Computed values

Calculations on the Cu2NiSn (100) surface in Ama2 (8.6 Å film) with DFT-PBE yield a mean distance to the nearest neighbour of 2.589 Å, a distance between the film's outermost nuclei of 6.970 Å and a shortest distance between two atoms of 2.532 Å.

Calculations on the Sc2InN3 (110) surface in I4/mmm (4.5 Å film) with DFT-PBEsol yield a mean distance to the nearest neighbour of 2.157 Å, a distance between the film's outermost nuclei of 2.381 Å and a shortest distance between two atoms of 2.105 Å.

Calculations on a sheet of CrPCl in P3m1 (1 layer) with rev-vdW-DF2 yield a mean distance to the nearest neighbour of 2.352 Å, a height between the outermost atoms of 2.602 Å and a lattice constant a of 3.471 Å.

With DFT-PBE, we obtain for the TiNbSi4 (110) surface in F222 (4.2 Å film) a mean distance to the nearest neighbour of 2.505 Å, a distance between the film's outermost nuclei of 2.305 Å and a shortest distance between two atoms of 2.463 Å.

With DFT (r2SCAN), we obtain for the antifluorite magnesium germanide (311) surface (9.6 Å film) a mean distance to the nearest neighbour of 2.632 Å, a distance between the film's outermost nuclei of 8.269 Å and a shortest distance between two atoms of 2.525 Å.

Calculations on a 2D form of indium monoselenide (InSe) in R3m (2 layers) with PBE+D3(BJ) yield a mean distance to the nearest neighbour of 2.656 Å, a height between the outermost atoms of 13.70 Å and a mean spacing of the layers of 8.325 Å.

With DFT-PBEsol, we obtain for the In2GaAlAs4 (010) surface in Cm (6.2 Å film) a mean distance to the nearest neighbour of 2.496 Å, a distance between the film's outermost nuclei of 4.758 Å and a shortest distance between two atoms of 2.424 Å.

With DFT-PBE, we obtain for the ZrTiCS (11-20) surface in R3m (10.0 Å film) a mean distance to the nearest neighbour of 2.240 Å, a distance between the film's outermost nuclei of 8.876 Å and a shortest distance between two atoms of 2.067 Å.